DFT results

r²SCAN ΔSCF on r²SCAN+rVV10 geometries gives an I atom (in H2IO3Si; bonded to Si; accepting an H bond from O) of the adsorbed product of the step O-SiH2I* + O3 → O-SiHI(OOOH)* (earlier: SiH2I2 binds at O-H and loses I as HI) on α-cristobalite SiO2(101) with 4.9 single silanols per nm² (coverage 0.61 per nm²) (remark: not checked against measurements; the product may have lower forms) a core-level I 3d5/2 binding-energy shift (relative to I bonded to Si in gaseous SiH2I2) of -0.13 eV, an initial-state part of the I 3d5/2 shift (relative to I bonded to Si in gaseous SiH2I2) of 0.38 eV and a final-state (screening) part of the I 3d5/2 shift (relative to I bonded to Si in gaseous SiH2I2) of -0.51 eV.